Compound	Symmetry	Case	Method	Remark	Result
NiAl	Pm3̄m	substitutional Pd on the Ni site	LAK + defect scattering theory	not checked against measurements; may not be converged with the cell's size	residual resistivity increase per at.% of defects, dilute limit 0.305 μΩ cm per at.%
beta-Si₃N₄	-	substitutional Ir on the Si site, total magnetic moment 1 μB for q = 0 and 2 μB for q = -1	r2SCAN	the spin is unsure; such values missed their lab check	Franck–Condon shift d_FC in charge state 0, from the geometry of charge state -1 0.69 eV; Huang–Rhys factor on the q = 0 potential energy surface, starting from the q = -1 structure 13; ħΩ (charge 0, 0/-1 configuration coordinate) 41 meV; Franck–Condon shift d_FC in charge state -1, from the geometry of charge state 0 0.68 eV; Huang–Rhys factor on the q = -1 potential energy surface, starting from the q = 0 structure 14; ħΩ (charge -1, 0/-1 configuration coordinate) 39 meV